First-principles data

Task: estimate the r2SCAN+D3(BJ) result for an O atom occupying a N lattice site (O_N) (site 1 of 3) in Ga3AlN3P in Pm (1 in 12).
Answer: substitution energy E_sub -0.9 eV

Q: What does r²SCAN give for a W atom occupying a Mg lattice site (W_Mg) (3-fold site) in Mg3BN3 in P63/mmc (1 in 24)?
A: The substitution energy E_sub is 4.9 eV.

Q: What does HSE06 give for a Cu atom occupying a Zn lattice site (Cu_Zn) in Ba2ZnNAs in P21/m (1 in 8) (remark: doubtful)?
A: The substitution energy E_sub is 1.3 eV.

Q: What does SCAN+rVV10 give for a Cd atom occupying a Ga lattice site (Cd_Ga) (site 7 of 7) in Ga7AlN5As3 in P1 (1 in 14) (remark: doubtful: it includes the strain energy of another functional's geometry)?
A: The substitution energy E_sub is -0.3 eV.

Task: estimate the r²SCAN result for a K atom occupying a Sr lattice site (K_Sr) in SrTa3O6 in R3m (1 in 5).
Answer: substitution energy E_sub 0.2 eV

Q: What does HSE06 give for Sc substituting for Al in AlN in P42/mnm (1 in 32)?
A: The substitution energy E_sub is -0.1 eV.

Task: estimate the r²SCAN result for a F atom occupying an O lattice site (F_O) (site 1 of 2) in NaCoNi2O6 in C2/m (1 in 30).
Answer: substitution energy E_sub -1.0 eV

Task: estimate the MACE-MPA-0 (machine-learned potential) result for a Pb atom occupying an In lattice site (Pb_In) in La2ScInO6 in P21/c (1 in 4).
Answer: substitution energy E_sub 2.5 eV

Task: estimate the HSE06 result for a S atom occupying a Te lattice site (S_Te) (5-fold site) in a sheet of InSbTe2 (1 in 16) (remark: doubtful: it includes the strain energy of another functional's geometry).
Answer: substitution energy E_sub -0.2 eV

Q: What does PET-OMat-S (machine-learned potential) give for a Pt atom occupying a Co lattice site (Pt_Co) (12-fold site) in Co21B6Sn2 in Fm-3m (1 in 21)?
A: The substitution energy E_sub is 0.1 eV.

Q: What does HSE06 give for a Sc atom occupying a Ti lattice site (Sc_Ti) in TiVAl2 in P4/mmm (1 in 9)?
A: The substitution energy E_sub is 0.3 eV.

Q: What does HSE06 give for Au substituting for Ir (4-fold site) in La3Ir4P4 in Immm (1 in 12)?
A: The substitution energy E_sub is 1.9 eV.

Task: estimate the PET-MAD-S 1.6 (machine-learned potential) result for an As atom occupying a Po lattice site (As_Po) in ThOPo in P4/nmm (1 in 8).
Answer: substitution energy E_sub 0.6 eV

Task: estimate the HSE06 result for In substituting for Ga (site 5 of 7) in Ga7P3As3Sb in R3m (1 in 21).
Answer: substitution energy E_sub 0.2 eV

Q: What does PET-MAD-S 1.6 (machine-learned potential) give for a Ba atom occupying a Zr lattice site (Ba_Zr) in ZrO2 in P42/nmc (1 in 16)?
A: The substitution energy E_sub is 7.0 eV.

Q: What does MS-PBEl give for a H atom occupying an O lattice site (H_O) in β-BeO (1 in 32) (remark: doubtful: it includes the strain energy of another functional's geometry)?
A: The substitution energy E_sub is 8.7 eV.

Q: What does PET-MAD-S 1.6 (machine-learned potential) give for Pd substituting for Ta in theta-TaN in P-6m2 (1 in 18)?
A: The substitution energy E_sub is 3.1 eV.

Q: What does LDA give for Ru substituting for Fe in TiFePt2 in P4/mmm (1 in 8) (remark: doubtful: it includes the strain energy of another functional's geometry)?
A: The substitution energy E_sub is 0.1 eV.

Q: What does PBEsol give for a Ti atom occupying an Al lattice site (Ti_Al) in NiAs-type AlP in P63/mmc (1 in 18)?
A: The substitution energy E_sub is -1.2 eV.

Task: estimate the MS0 result for Te substituting for Se in chalcopyrite AgAlSe2 in I-42d (1 in 16) (remark: doubtful: it includes the strain energy of another functional's geometry).
Answer: substitution energy E_sub 0.6 eV

Q: What does PET-OMat-S (machine-learned potential) give for a Ge atom occupying a Sn lattice site (Ge_Sn) in ScPt9Sn2 in P4/mmm (1 in 4)?
A: The substitution energy E_sub is 0.6 eV.

Q: What does r²SCAN give for a Cu atom occupying a Pd lattice site (Cu_Pd) (site 2 of 3) in YSc4Pd5 in P4/mmm (1 in 20)?
A: The substitution energy E_sub is 1.2 eV.

Task: estimate the LAK result for a Se atom occupying a S lattice site (Se_S) (site 1 of 2) in TaS2H in R3m (1 in 14) (remark: doubtful: it includes the strain energy of another functional's geometry).
Answer: substitution energy E_sub 0.4 eV

Q: What does HSE06 give for a P atom occupying a C lattice site (P_C) (site 4 of 6) in Sn3Si5C6Ge2 in P1 (1 in 12) (remark: doubtful: the cells may differ in a second way, such as a distortion that only some of them made, so their differences needn't come from the stated change)?
A: The substitution energy E_sub is 0.7 eV.

Task: estimate the r2SCAN-L result for a Na atom occupying a Sr lattice site (Na_Sr) (site 2 of 3) in Sr3Mn2FeO9 in P3m1 (1 in 9) (remark: doubtful: it includes the strain energy of another functional's geometry).
Answer: substitution energy E_sub 4.2 eV

Q: What does PET-MAD-S 1.6 (machine-learned potential) give for a Ga atom occupying an In lattice site (Ga_In) in CaZnIn in Pnma (1 in 8)?
A: The substitution energy E_sub is 0.0 eV.

Q: What does r²SCAN give for Ti substituting for Zr in Zr3Mo3N4 in R32 (1 in 12)?
A: The substitution energy E_sub is -0.1 eV.

Q: What does SG4 give for a Ge atom occupying a Se lattice site (Ge_Se) (site 2 of 3) in ZrSe3 in P21/m (1 in 24) (remark: doubtful: it includes the strain energy of another functional's geometry)?
A: The substitution energy E_sub is 0.6 eV.

Task: estimate the PBEsol result for a Ti atom occupying an In lattice site (Ti_In) in In6GaN7 in R-3 (1 in 12).
Answer: substitution energy E_sub -2.8 eV

Task: estimate the MACE-MPA-0 (machine-learned potential) result for a Mn atom occupying a Co lattice site (Mn_Co) in HfCo2Al5 in I4/mmm (1 in 8).
Answer: substitution energy E_sub 0.9 eV

Q: What does HSE06 give for a Si atom occupying a Nb lattice site (Si_Nb) in cubic BaNbO3 (1 in 7)?
A: The substitution energy E_sub is 1.7 eV.

Q: What does PBEsol give for a S atom occupying a C lattice site (S_C) in cubic ZrC (1 in 16) (remark: doubtful)?
A: The substitution energy E_sub is -1.5 eV.